First-principles data

wurtzite GaN [P63mc], defect pair of substitutional iron on the gallium site and a nitrogen interstitial (Fe_Ga–N_i), charge -1, spin 3/2, about Cs symmetry, nucleus: Ga with 5 N at 1.92 to 2.03 Å, 3.17 Å from the atom with the most spin
functional: DD-PBE0 on HSE06 geometries
remark: the isotropic part lacks core polarization
Fermi contact term for ⁶⁹Ga: 11.8 MHz
anisotropic part (A∥ − a_iso)/2 of the ⁶⁹Ga hyperfine interaction: 0.93 MHz